Calculated properties

formula; case; method; remark; result
InGaZnO4 in the amorphous state; "O atom (bonded to 1 In, 1 Ga and 2 Zn; 2.59 Å from the defect) at an O vacancy holding two H (charge 0; as two H on metals; the missing O was bonded to 2 In, 1 Ga and 1 Zn; nearest metals In at 2.1 Å, Zn at 2.2 Å, Ga at 2.3 Å, In at 2.6 Å and Zn at 3.0 Å)"; r²SCAN; "such values missed their lab check; a learned potential made the glass"; "quadrupole coupling C_Q of ¹⁷O -2.64 MHz; field-gradient asymmetry η 0.87"
initially bare Al(110), after adsorbing 8.9 O per nm²; reaction H2O(g) → O(surface) + H2(g), 0.90 nm² cell; rev-vdW-DF2//r²SCAN+rVV10; "r2SCAN+rVV10 missed its lab check; a rebuilt layer, which a real surface needn't reach"; mean reaction energy (from zero up to this coverage) -2.23 eV
gaseous ZnH(SiMe3)⁺; doublet, cation of: hydrido(trimethylsilyl)zinc; ωB97X-D3(BJ); -; "Hirshfeld charge on the Zn atom 0.53 e; Hirshfeld charge on the lone H on the central Zn -0.06 e; Hirshfeld charge on the trimethylsilyl ligand 0.52 e; Hirshfeld spin population on the Zn atom 0.31; Hirshfeld spin population on the lone H on the central Zn 0.17; Hirshfeld spin population on the trimethylsilyl ligand 0.53"
Ru(0001) (clean surface); "tricarbonyl(trimethylenemethane)ruthenium adsorbed on a full inhibitor layer of N,N-dimethylaniline (bound by PhNMe2 → C8H10N* + ½ H2; 1.9 per nm²), less one molecule per cell,, surface cell area 1.57 nm²"; transition-state theory on r²SCAN+rVV10; "not checked against measurements; with estimated vibrations"; "Arrhenius activation energy of molecular desorption (250 °C) 1.06 eV; log10 of the prefactor of molecular desorption in s⁻¹ (250 °C) 18.2; log10 of the rate constant of molecular desorption in s⁻¹ (150 °C) 5.6; log10 of the rate constant of molecular desorption in s⁻¹ (250 °C) 8.0; log10 of the rate constant of molecular desorption in s⁻¹ (350 °C) 9.6"